compound  symmetry  case  functional  remark  result
intermetallic Ra₂Sn  #225  -  r²SCAN+SOC  -  calculated gap between the highest occupied and lowest unoccupied levels 0.160 eV
In₂PAs  #25  neutral vacant In site (site 3 of 5), 32 atoms per supercell  HSE06  doubtful: the moment doesn't fit the electron count, so bands are partly filled on this k-mesh  calculated gap between the highest occupied and lowest unoccupied levels 0.000 eV; total spin magnetic moment of the cell 1.5 μ_B; maximum atom-resolved spin moment 0.332 μ_B